Simulation summary

rev-vdW-DF2 run on the reaction RuCl2(CO)3* + Al* → RuCl(CO)3* + AlCl* on Ru(0001) (remark: this method puts whole depositions too far uphill) finished: reaction energy (each species adsorbed separately) = -0.99 eV